First-principles data

Antimony incorporated on the lead sublattice in a sheet of PbSn3O4 (1 of 4 replaced) was studied in revPBE+D3 (remark: doubtful), where its work function equals 1.78 eV.

Within DFT (PBEsol), the (010) surface of C54 TiSi2 [Fddd] (8.2 Å film) is found to have a work function of 4.56 eV. Experiment gives TiSi2 (Fddd) a work function of 3.95 eV.